Simulation summary

formula & space group & system & functional & remark & result \\
\hline
Ca$_2$Ta$_2$O$_7$ & C2/m, No. 12 & vanadium on the Ta site, 1 of 6 replaced & r²SCAN+rVV10 & - & substitution energy 1.56 eV \\
LiCoSO$_4$F & P$\bar{1}$, No. 2 & Mn on the Co site (site 1 of 2), 1 of 4 replaced & DFT-PBEsol & - & substitution energy -1.74 eV \\
LaRhAsO & P4/nmm, No. 129 & - & DFT-HSE06 & - & calculated VBM–CBM gap 0.00 eV \\
ordered Hf$_{0.5}$Ti$_{0.5}$As$_{0.5}$P$_{0.5}$ & P$\bar{3}$m1, No. 164 & - & DFT-r2SCAN & - & bulk modulus K 138 GPa \\
Be$_2$CdSe$_3$ & Fdd2, No. 43 & - & DFT-PBEsol & - & ΔH$_f$ -0.67 eV per atom \\
Hf3Ti3GeSi2 & P-62m & (10-10) surface, 12.1 Å film & DFT-PBEsol & - & E$_{surf}$ 2.64 J m-2 \\
Pd5Ni7 & C2/m & (100) surface, 11.7 Å film & MEAM (force field) & - & E$_{surf}$ 1.61 J m-2 \\
TiCu$_2$ & Cmcm, No. 63 & (100)-oriented surface, film thickness 7.9 Å & DFT-HSE06 & - & calculated VBM–CBM gap 0.00 eV \\
PtHg & P4/mmm & (110) surface, 8.4 Å film & DFT-PBEsol & doubtful & vacuum work function 4.85 eV \\
Ti$_3$Ir$_3$SiGe$_2$ & P$\bar{6}$2m, No. 189 & - & AM05 & - & DOS within ~0.4 eV of E$_F$ 0.706 states/eV per atom \\
Ti2PtSi2 & P4/mbm & (100) surface, 15.4 Å film & DFT-HSE06 & - & DOS within ~0.2 eV of E$_F$ 0.371 states/eV per atom \\
WIr2Rh & Amm2 & neutral Ir vacancy (site 3 of 3), 32-atom cell, from the pure elements & DFT-r2SCAN & - & formation enthalpy 2.68 eV \\